Simulation summary

DFT (PBEsol) predicts that a random distribution of As on the Rh sublattice of cubic Rh (space group Fm$\bar{3}$m, cubic) (12.0 defects per 100 lattice sites) has a typical distance from As to the nearest As of 3.10 Å, a typical distance from As to the nearest Rh of 2.51 Å and a typical distance from Rh to the nearest Rh of 2.64 Å.

r2SCAN meta-GGA gives an extra H atom in amorphous Ru80P20 (in one cell, at the most stable site, with nearby atoms Ru 1.81, Ru 1.87, Ru 1.90, Ru 2.08 Å away) (remark: a learned potential made the glass) a Bader charge of H of -0.17 e, a rough partial volume of H of 1.9 Å³ and a largest displacement of a host atom (one of Ru) of 0.07 Å.

HISS predicts that an O vacancy with added NH near the interface of amorphous HfO$_{2}$ on amorphous In$_{2}$O$_{3}$ (0.0 Å into the a-HfO$_{2}$ from interface 1) (remark: one site in one model; shallow levels aren't counted; the passivant doesn't stay bonded at the defect; the defect moves or rebonds away from this site; includes a wider rearrangement of the stack; a more oxidized form may be more stable; its depth differs with its charge) has a stable charge with the Fermi level at the VBM of amorphous In2O3 of 6 e.

r2SCAN meta-GGA predicts that the 14 Zn atoms in amorphous multicomponent oxide with In, Ga and Zn cations in a mole ratio of 3:1:1 (pristine, quenched model 8) (remark: such values missed their lab check; a learned potential made the glass) has a mean size of the quadrupole coupling C_Q of ⁶⁷Zn (over all) of 22.3 MHz, a mean size of the quadrupole coupling C_Q of ⁶⁷Zn (over the 9 bonded to 4 O) of 22.7 MHz and a mean size of the quadrupole coupling C_Q of ⁶⁷Zn (over the 3 bonded to 5 O) of 14.0 MHz.

RPBE gives RhAl(110) / SiO$_{2}$(0001) α-quartz (O-terminated) coincidence interface containing interstitial B (1.25 nm² of interface per solute atom, surface cell ratio 10:6, relative rotation 0°, residual SiO$_{2}$ strain 0.9% / -1.1%) (remark: the same calculation in r2SCAN missed its lab check; an idealized interface, with no sites tried inside the SiO2; the partner has distorted; a lower structure may exist; the fracture surfaces are metastable; the conductor would break within itself first; the bare oxygen-rich face may have a lower form) a Rice-Wang change in the work of separation per solute atom (negative if embrittling) (solute on the RhAl fracture surface) of 0.57 eV.

r2SCAN+rVV10 gives a Ga dangling bond (backed by two As and one O) near the interface of Al2O3 on cation-terminated In0.5Ga0.5As(001) (0.5 Å into the In0.5Ga0.5As from interface 1, the upper cation-terminated (001) face of In0.5Ga0.5As against Al2O3, total charge 0, reaction: Ga-H + HCl → Ga-Cl + H2) (remark: one path at one site in one model; not checked against measurements) a reaction energy from separated reactants to separated products of -1.27 eV.

rev-vdW-DF2 with HSE06 band edges gives Pd$_\text{i}$ in orthorhombic Si$_{2}$CN$_{4}$ (space group Aea2, orthorhombic) (Δμ$_{i}$ = 0 for all elements, relative to the elemental phases) (remark: a lower state may be missing; not checked against measurements) a formation energy with Fermi level in mid gap of 2.39 eV and a most stable charge with Fermi level in mid gap of 0.00 e.

r2SCAN+rVV10//rev-vdW-DF2 gives the surface reaction (CH$_{3}$)$_{3}$CNH$_{2}$_ads → (CH$_{3}$)$_{3}$CNH_ads + H_ads on Mo(110) with 3.6 × 10¹⁴ cm⁻² of preadsorbed PF$_{3}$ (supercell area of 1.12 nm²) (remark: the same calculation in rev-vdW-DF2 missed its lab check on clean surfaces' barriers; any barrier to entering the layer is left out) an energy of the transition state relative to the gas-phase reactant of -1.01 eV.

r2SCAN-D4//ωB97X-D3(BJ) gives the initial complex formed between Ru(PF$_{3}$)$_{4}$ and CH$_{4}$ in the gas phase before the oxidative-addition step that yields RuH(CH$_{3}$)(PF$_{3}$)$_{4}$ (spin multiplicity 1) (remark: not checked against measurements) an enthalpy at 298 K relative to the separated reactants of -29.7 kJ/mol.

DFT (PBEsol) gives an individual Ni adatom at the Pt(111) B-step with triangular microfacets (remark: the same calculation in r2SCAN+rVV10 missed its lab check on barriers) a hopping barrier on the upper terrace of 0.250 eV, a hopping barrier along the step's foot of 0.388 eV, a barrier for descending the step by a hop, from its upper edge of 0.621 eV, a Ehrlich-Schwoebel barrier by a hop (descent saddle less terrace saddle) of 0.308 eV, a barrier for descending the step by exchange, from its upper edge of 0.698 eV and a Ehrlich-Schwoebel barrier by exchange (descent saddle less terrace saddle) of 0.386 eV.

r2SCAN ΔSCF on r2SCAN+rVV10 geometries predicts that a Fe atom (in C4FeO4; bonded to 4 C, and to O of the surface) of the adsorbed product of the step Fe(CO)5 → Fe(CO)4* + CO on hydroxyl-covered monoclinic HfO$_{2}$($\bar{1}$11) with OH densities of 2.3 nm⁻² (terminal) and 2.3 nm⁻² (bridging) (areal coverage of 0.76 per square nanometer) (remark: not checked against measurements; the product may have lower forms; less sure for a transition metal in a compound) has an initial-state part of the Fe 2p3/2 shift (relative to Fe bonded to 5 C in gaseous Fe(CO)5) of -0.51 eV.

r2SCAN meta-GGA gives an O atom (bonded to 1 Ga and 3 Zn; 3.18 Å from the defect) at an O vacancy (charge +2; the missing O was bonded to 1 Ga and 3 Zn; nearest metals Zn at 2.3 Å, Zn at 2.5 Å, Zn at 2.6 Å, Ga at 2.8 Å and Zn at 3.2 Å) in amorphous In-Ga-Zn oxide (In:Ga:Zn = 1:3:6) (remark: not checked against measurements; a learned potential made the glass; includes a lasting rearrangement of the glass; without the cell's charged background, about 0.2 eV higher per unit of positive charge; with the core hole its sign may differ) an initial-state O 1s binding-energy shift (relative to its element's mean in the defect-free film) of 0.37 eV and an initial-state O 1s binding-energy shift (relative to the same atom without the defect) of 0.12 eV.

r2SCAN meta-GGA predicts that an O atom (bonded to 4 Zn; 2.83 Å from the defect) at an O vacancy (charge +2; the missing O was bonded to 2 Ga and 2 Zn; nearest metals Ga at 1.9 Å, Zn at 2.2 Å, Zn at 2.3 Å, Ga at 3.3 Å and Zn at 3.6 Å) in amorphous oxide of Ga and Zn in the atomic ratio 1:1 (remark: such values missed their lab check; a learned potential made the glass; includes a lasting rearrangement of the glass) has a quadrupole coupling C_Q of ¹⁷O of 3.76 MHz and a field-gradient asymmetry η of 0.73.

harmonic transition-state theory on RPBE//rev-vdW-DF2 gives the reaction Si3H8* → SiH3SiHSiH3* + H* on Si-terminated PtSi(011) (axes b < a < c) precovered with 3.8 CH2CHCH2 per nm² (supercell area of 1.58 nm²) a log10 of the backward rate constant in s⁻¹ (300 °C, per site at unit coverages) of -6.5 and a log10 of the reaction probability per collision from the gas (300 °C, if the layer doesn't block it) of -26.8.

r2SCAN meta-GGA predicts that Ni replacing In at a full screw dislocation in cubic InP (space group F$\bar{4}$3m, cubic) (Burgers vector 1/2⟨110⟩, line along ⟨110⟩, core structure: glide set, reconstructed with a double period, one defect per 16.7 Å of line) (remark: this method missed its lab check in Si) has a binding energy to the dislocation (positive if they attract, Fermi level 0.25 eV above the valence band) of 0.84 eV and a binding energy to the dislocation (positive if they attract, Fermi level 0.93 eV above the valence band) of 0.19 eV.

rev-vdW-DF2 predicts that H2O adsorbed on Ru(10-15) precovered with 1.2 dmbd per nm² (1.69 nm² cell, dmbd: 2,3-dimethylbutadiene) has a net Bader charge on the adsorbate of 0.00 e, a work function change on adsorption of -0.02 eV and a highest harmonic wavenumber of the adsorbate of 3490 cm-1.

G0W0@ωB97X-D3(BJ)//ωB97X-D3(BJ) gives gaseous InS (name: indium monosulfide) (remark: not checked against measurements) a binding energy of occupied level 1 (counted from the highest, with levels of like energy grouped) of 8.8 eV, a binding energy of occupied level 2 (counted from the highest, with levels of like energy grouped) of 9.1 eV, a binding energy of occupied level 3 (counted from the highest, with levels of like energy grouped) of 9.3 eV, a binding energy of occupied level 4 (counted from the highest, with levels of like energy grouped) of 11.7 eV, a binding energy of occupied level 5 (counted from the highest, with levels of like energy grouped) of 12.8 eV and a binding energy of occupied level 6 (counted from the highest, with levels of like energy grouped) of 19.3 eV.

r2SCAN-D4//ωB97X-D3(BJ) predicts that gaseous WO2 (name: tungsten dioxide) has an adiabatic electron affinity of 2.10 eV.

ωB97M-V/C-PCM//B3LYP-D4 predicts that the aqueous cleavage of the Si-O bond of Si(CH3)(OH)2-OSiH3 (a cluster model of a low-k organosilicate) by water (no further explicit waters, etchant at 1 mol/L, associative path) (remark: this method missed its lab check) has a Gibbs energy barrier at 25 °C (largest rise from the reactants or any minimum reached first) of 152.3 kJ/mol and a log10 of the Eyring rate per bond in s⁻¹ (25 °C, in pure water) of -13.9.

HSE06 on r2SCAN geometries gives a Ga atom (with a share of the trapped electrons; neighbours O at 1.88, 1.92 and 1.97 Å; nearest metal In at 2.64 Å; 1.49 Å from the defect) at an O vacancy (charge 0; the missing O was bonded to 1 In and 2 Ga; nearest metals In at 1.4 Å, Ga at 1.5 Å, Ga at 2.5 Å, In at 3.4 Å and Ga at 3.6 Å) in amorphous oxide of In and Ga in the atomic ratio 1:5 (remark: such values missed their lab check; a learned potential made the glass) a quadrupole coupling C_Q of ⁷¹Ga of -13.3 MHz and a field-gradient asymmetry η of 0.46.

HSE06 hybrid DFT predicts that O$_\text{C}$-Al$_\text{C}$ in cubic diamond (C) (charge 0, spin 1/2, about Cs symmetry, nucleus: C with 4 C at 1.50 to 1.55 Å, 1.5 Å from the atom with the most spin) has a principal ¹³C hyperfine value (smallest in size) of -23.0 MHz, a principal ¹³C hyperfine value (middle in size) of -24.5 MHz, a principal ¹³C hyperfine value (largest in size) of -26.2 MHz and a core-polarization part of the isotropic ¹³C hyperfine coupling of 3.23 MHz.

ωB97M-V//ωB97X-D3(BJ) predicts that the gas-phase dissociation Y(NH2)(NEtMe)2⁻ → Y(NH2)(NEtMe) + NEtMe⁻ (remark: not checked against measurements) has a dissociation energy at 0 K of 3.26 eV.

HSE06 hybrid DFT gives an O vacancy with added H and F near the interface of monoclinic HfO2(001) on amorphous SiO2 (distance to interface 1 = 0.7 Å, in m-HfO$_{2}$) (remark: one site in one model; not checked against measurements) a passivation reaction energy (negative if exothermic) exchanging atoms with H2 molecules and F2 molecules (Fermi level at mid-gap of monoclinic HfO2) of -5.10 eV and a passivation reaction energy (negative if exothermic) from HF (Fermi level at mid-gap of monoclinic HfO2) of -2.19 eV.

LAK on r2SCAN geometries gives an O atom (bonded to 1 Ga and 2 Zn; 3.18 Å from the defect) at interstitial H (charge +1; as a hydroxyl; nearest metals Zn at 2.3 Å, Zn at 2.5 Å, Ga at 2.6 Å, Zn at 2.8 Å and Zn at 2.9 Å) in amorphous oxide of Ga and Zn in the atomic ratio 1:2 (remark: such values missed their lab check; a learned potential made the glass) a quadrupole coupling C_Q of ¹⁷O of 4.48 MHz.

HSE06-D3(BJ) predicts that the band of the bend of HfH bonded to two Cl and two O (mixed with the motion of the slab's own bonds; Si-O stretch of OH bonded to Hf and Si; one mode per cell) at the reacting site after the step O-HfCl3* + H2 → O-HfHCl2* + HCl (earlier: HfCl4 binds at O-H and loses Cl as HCl) on α-cristobalite SiO$_{2}$(101) slab bearing 4.9 single silanols (≡Si-OH) per square nanometer of surface (1.6 nm² surface cell) (remark: such values missed their lab check in r2SCAN+rVV10; the product may have lower forms; less sure, as it couples to atoms that were held) has a harmonic wavenumber of 757 cm-1.

r2SCAN meta-GGA gives Ti$_\text{Si}$-F$_\text{C}$ in 4H-SiC (most stable geometry for each charge state) (remark: not checked against measurements) a lowest principal value of the elastic dipole (positive if it expands the crystal) (charge +3, Fermi level at the valence band top) of 0.5 eV, a middle principal value of the elastic dipole (positive if it expands the crystal) (charge +3, Fermi level at the valence band top) of 16.4 eV and a highest principal value of the elastic dipole (positive if it expands the crystal) (charge +3, Fermi level at the valence band top) of 18.7 eV.

PBEsol on r2SCAN+rVV10 geometries gives a shorted capacitor of polar (Pca21) Hf0.5Zr0.5O2 (111) between Pt(111) electrodes (6 cation planes thick, ordered alloy, fcc Pt strained to fit the film, abrupt single-domain model, polarization counted from cubic fluorite, with 1/2 O added and 1/2 H added for each outermost cation at its top interface, polarized away from the top interface) (remark: not checked against measurements; an electrode reconstructed; an electrode reconstructed in the reference capacitor; includes any change in the interface's reconstruction) an energy change from the stoichiometric interface (relative to O2 and H2 at 0 K, uncorrected) of -1.97 eV per OH added.

harmonic transition-state theory on RPBE//rev-vdW-DF2 gives the reaction SiH2I2* → SiHI2* + H* on Si-terminated NbSi2(10-12) precovered with 13.7 Si per nm² (1.53 nm² cell) (remark: the layer has a lower arrangement that the search missed) a log10 of the backward rate constant in s⁻¹ (300 °C, per site at unit coverages) of 0.6 and a log10 of the reaction probability per collision from the gas (300 °C) of -12.3.

HSE06 on r2SCAN geometries predicts that an O atom (bonded to 1 Ga and 3 Zn; 3.15 Å from the defect) at interstitial H (charge +1; as a hydroxyl; nearest metals Zn at 2.3 Å, Zn at 2.4 Å, Zn at 2.4 Å, Ga at 2.6 Å and Zn at 3.1 Å) in amorphous Ga-Zn oxide (Ga:Zn = 1:5) (remark: such values missed their lab check; a learned potential made the glass; includes a lasting rearrangement of the glass) has a quadrupole coupling C_Q of ¹⁷O of 3.75 MHz.

spin-polarized r2SCAN+rVV10 on geometries relaxed without spin gives a shorted metal-ferroelectric-metal structure of Pca2_1 Hf$_{0.5}$Zr$_{0.5}$O$_{2}$(001) with Ti-terminated TiN(111) as top and bottom electrodes (8 cation planes thick, ordered alloy, rock-salt TiN strained to fit the film, abrupt single-domain model, polarization counted from cubic fluorite, with 1/2 O added and 1/2 H added for each outermost cation at its top interface, polarized away from the top interface) (remark: not checked against measurements; the film became distorted at an interface; the reference film became distorted at an interface; includes any change in the interface's reconstruction) an energy change from the stoichiometric interface (relative to O2 and H2 at 0 K, uncorrected) of -5.99 eV per OH added.

r2SCAN ΔSCF on r2SCAN+rVV10 geometries predicts that a Si atom (bonded to H and 3 Cl, and to O of the surface) of intact adsorbed SiHCl3 on clean (100)-oriented MgO surface (areal coverage of 0.71 per square nanometer) (remark: not checked against measurements; a bond of the surface opens) has a core-level Si 2p3/2 binding-energy shift (relative to Si bonded to H and 3 Cl in gaseous SiHCl3) of -2.41 eV, an initial-state part of the Si 2p3/2 shift (relative to Si bonded to H and 3 Cl in gaseous SiHCl3) of -1.31 eV and a final-state (screening) part of the Si 2p3/2 shift (relative to Si bonded to H and 3 Cl in gaseous SiHCl3) of -1.10 eV.

transition-state theory with Eckart tunneling on PBE0-D3(BJ)//ωB97X-D3(BJ) predicts that the Ta(CH$_{3}$)$_{3}$Cl + CH$_{3}$Cl abstraction channel of the gas-phase Ta(CH$_{3}$)$_{3}$Cl$_{2}$ + CH$_{3}$ reaction (remark: not checked against measurements; strong spin-orbit coupling is left out) has a log10 of the rate constant in cm³ molecule⁻¹ s⁻¹ (100 °C, high-pressure limit) of -22.1, a log10 of the rate constant in cm³ molecule⁻¹ s⁻¹ (200 °C, high-pressure limit) of -20.0, a log10 of the rate constant in cm³ molecule⁻¹ s⁻¹ (300 °C, high-pressure limit) of -18.6 and a log10 of the rate constant in cm³ molecule⁻¹ s⁻¹ (400 °C, high-pressure limit) of -17.6.